Simulation summary

We ran r2SCAN+rVV10 on a Zr atom (in C6H18N3Zr; bonded to 3 N, and to Ge of the surface) of the adsorbed product of the step Ge-H* + Zr(NMe2)4 → Ge-Zr(NMe2)3* + HNMe2 on Ge(100)-(2×1), with one H on each dimer atom (coverage 0.78 per nm²) (remark: the product may have lower forms) and found that its shortest Zr-N bond distance is 2.02 angstrom, its max. Zr-N bond distance is 2.03 angstrom, its distance from adsorbate Zr to the bonded surface Ge atom is 2.83 angstrom and its height relative to the topmost heavy atom of the surface before adsorption is 2.9 angstrom.